Computed values

We ran HSE06 hybrid DFT on monoclinic Zr$_3$Ru$_4$Ga [No. 12] and found that its density of states within about 0.4 eV of the Fermi level is 0.327 states/eV per atom.